Calculated properties

Pd9Se8 (space group Fm-3m) by r²SCAN => cell volume per atom 21.0 Å³ per atom
Bi2Mg5NiO9 (space group Aem2) by r2SCAN+U => net spin moment 0.00 μB/atom